P at the Σ5 (210)[001] symmetric tilt grain boundary in fcc Ir (substituting for Ir 0.6 Å from the boundary plane, one solute atom per 0.83 nm²) was studied in r2SCAN meta-GGA (remark: this method missed its lab check; the solute relaxes over 1 Å off that site), where its solute binding energy relative to a substitutional site in bulk Ir, negative if bound equals -1.55 eV.